formula  symmetry  system  method  remark  result
K2PdTe2  Cmc21  -  DFT-HSE06  -  bulk modulus 23 GPa
trigonal Mn2PbO6(11-20) surface  No. 162  7.4 Å film  DFT (LDA)  not the ground state; doubtful: it includes the strain energy of another functional's geometry  γ_surf 0.77 J m-2
Lu3CuO6  P-1  -  DFT-PBEsol  -  E_f -2.81 eV atom⁻¹
orthorhombic Sn2Si3C4Ge(010) surface  No. 44  6.9 Å film  mBEEF  -  E_vac − E_F 4.99 eV